Simulation summary

crystal  system  method  remark  shortest distance from the molecule's N to the surface's H [Å]  shortest distance from the molecule's Hf to the surface's O [Å]  h(Hf) of the precursor above the uppermost heavy atom of the unperturbed layer [Å]  Bader charge of the adsorbate [e]
amorphous HfO2 with 6.7 OH per 100 Å² of surface  tetrakis(dimethylamido)hafnium adsorbed on a full inhibitor layer of CF3C2H4SH (bound by CF3C2H4SH + OH* → C3H4SF3* + H2O; 3.3 per nm²), less one molecule per cell,, slab cell with a surface area of 1.19 nm²  r2SCAN+rVV10  one patch of a glass that a learned potential made  1.85  2.39  -0.4  0.07